DFT results

| Crystal | System | Functional | Remark | Film thickness from the topmost atom of the uncoated substrate to the topmost atom of the monolayer, ignoring hydrogen [Å] |
|---|---|---|---|---|
| bare W(110) | ordered monolayer of the carboxylic acid C9H18O2 (R-COOH → RCOO* + ½ H2, R = octyl), 4.04 molecules per nm², 2 per cell | rev-vdW-DF2 | this kind of calculation missed its lab check; a carboxylate has bent over, and binds through its carbon too | 9.8 |
| hydroxylated (0001) surface of α-quartz SiO2 (geminal silanols, 9.7 OH/nm²) | ordered monolayer of the aminosilane C16H37NSi (O-H* + R-SiMe2(NMe2) → O-SiMe2R* + HNMe2, R = dodecyl), 2.44 molecules/nm², 2 per cell | rev-vdW-DF2 | this kind of calculation missed its lab check | 9.7 |
| bare Cu(111) surface | ordered monolayer of the alkyne C20H38 (R-C≡CH → RCC* + ½ H2, R = octadecyl), 3.64 molecules/nm², 1 per cell | rev-vdW-DF2 | this kind of calculation missed its lab check | 16.5 |
| (-111) face of bare monoclinic HfO2 | ordered monolayer of the carboxylic acid C5H10O2 (R-COOH → RCOO* + H*, R = butyl, H* on a surface anion), 2.29 molecules/nm², 1 per cell | rev-vdW-DF2 | this kind of calculation missed its lab check | 3.1 |
| (2×1)-reconstructed Si(100) surface with each dimer atom capped by a single H | ordered monolayer of the alkene C8H8 (Si-H* + R-CH=CH2 → Si-CH2CH2R*, R = phenyl), 3.38 molecules/nm², 2 per cell | rev-vdW-DF2 | this kind of calculation missed its lab check | 6.7 |
| bare Ru(0001) | ordered monolayer of the phosphonic acid C2H7O3P (R-PO(OH)2 → RPO3H* + ½ H2, R = ethyl), 3.17 molecules per nm², 1 per cell | rev-vdW-DF2 | this kind of calculation missed its lab check | 4.9 |
| pristine (111) face of Cu2O | ordered monolayer of the phosphonic acid C6H7O3P (R-PO(OH)2 → RPO3H* + H*, R = phenyl, H* on a surface anion), 3.23 molecules/nm², 1 per cell | rev-vdW-DF2 | this kind of calculation missed its lab check; a non-stoichiometric surface may be more stable; includes a rearrangement of the surface | 6.0 |
| bare monoclinic WO3(001) | ordered monolayer of the alcohol C10H5F17O (R-OH → RO* + H*, R = 1H,1H,2H,2H-perfluorodecyl, H* on a surface anion), 1.84 molecules per nm², 1 per cell | rev-vdW-DF2 | this kind of calculation missed its lab check; protons moved, so the layer isn't quite the equation's product | 7.5 |
| bare Mo(110) | ordered monolayer of the phosphonic acid C6H7O3P (R-PO(OH)2 → RPO3* + H2, R = phenyl), 3.58 molecules per nm², 1 per cell | rev-vdW-DF2 | this kind of calculation missed its lab check | 7.0 |
| α-Al2O3(0001) hydroxylated to 15.3 bridge-bonded OH per nm² | ordered monolayer of the aminosilane C8H21NSi (O-H* + R-SiMe2(NMe2) → O-SiMe2R* + HNMe2, R = butyl), 2.56 molecules/nm², 2 per cell | rev-vdW-DF2 | this kind of calculation missed its lab check | 6.4 |
| pristine (100) face of TiN | ordered monolayer of the carboxylic acid C7H6O2 (R-COOH → RCOO* + ½ H2, R = phenyl), 3.2 molecules/nm², 2 per cell | rev-vdW-DF2 | this kind of calculation missed its lab check | 6.9 |
| bare Ag(111) surface | ordered monolayer of the thiol C18H38S (R-SH → RS* + ½ H2, R = octadecyl), 4.63 molecules/nm², 1 per cell | rev-vdW-DF2 | this kind of calculation missed its lab check; without the metal adatoms that real thiolates bind | 20.5 |
| bare Co(0001) | ordered monolayer of the carboxylic acid C9H18O2 (R-COOH → RCOO* + ½ H2, R = octyl), 3.81 molecules per nm², 1 per cell | rev-vdW-DF2 | this kind of calculation missed its lab check | 9.7 |
| (-111) face of bare monoclinic ZrO2 | ordered monolayer of the phosphonic acid C11H25O3P (R-PO(OH)2 → RPO3H* + H*, R = undecyl, H* on a surface anion), 2.25 molecules/nm², 1 per cell | rev-vdW-DF2 | this kind of calculation missed its lab check; protons moved, so the layer isn't quite the equation's product | 8.0 |
| anatase-type TiO2 with a clean exposed (101) plane | ordered monolayer of the sulfonic acid C8H18O3S (R-SO3H → RSO3* + H*, R = octyl, H* on a surface anion), 5.17 molecules/nm², 2 per cell | rev-vdW-DF2 | this kind of calculation missed its lab check | 12.1 |
| pristine (10-10) face of GaN | ordered monolayer of the thiol C18H38S (R-SH → RS* + H*, R = octadecyl, H* on a surface anion), 2.43 molecules/nm², 2 per cell | rev-vdW-DF2 | this kind of calculation missed its lab check | 11.9 |
| bare Au(111) surface | ordered monolayer of the phosphonic acid C8H19O3P (R-PO(OH)2 → RPO3* + H2, R = octyl), 3.43 molecules/nm², 1 per cell | rev-vdW-DF2 | this kind of calculation missed its lab check; without the herringbone reconstruction | 9.8 |